Computed values

crystal & symmetry & method & result \\
\hline
oxammite ((NH₄)₂C₂O₄·H₂O) & - & r²SCAN+rVV10 & nearest neighbours (H–O) 0.99 Å; nearest neighbours (H–N) 1.04 Å; nearest neighbours (C–O) 1.26 Å \\
Mn₂Pd₅Sb & Pbam & r²SCAN & nearest neighbours (Mn–Pd) 2.67 Å; nearest neighbours (Pd–Sb) 2.68 Å \\